Computed values

PET-OMat-S (machine-learned potential) gives a (11-20)-oriented trigonal MgHg2S3 surface (space group P3m1) (6.2 Å film) a surface energy of 0.32 J/m².